formula  system  functional  remark  log10 uptake rate on W(110) minus log10 uptake rate on Si3N4 at 150 °C  log10 uptake rate on W(110) minus log10 uptake rate on Si3N4 at 250 °C  log10 uptake rate on W(110) minus log10 uptake rate on Si3N4 at 350 °C
bare W(110) versus amorphous Si3N4 with 4.3 NH2 and 4.3 NH per nm²  initial uptake of (diisopropylamino)silane after the inhibitor (dimethylamino)trimethylsilane (100 Pa; a full layer wherever it stays), precursor at 10 Pa  transition-state theory on r²SCAN+rVV10 (no better than guessing on published processes)  this method missed its lab check on sticking probabilities; first steps on ideal surfaces, not a film's selectivity; one patch of a glass that a learned potential made; the slab has a lower form; this approach missed its lab check on selectivity; uptake on Si3N4 may be too low; uptake on W(110) may be too high  12.6  11.4  10.6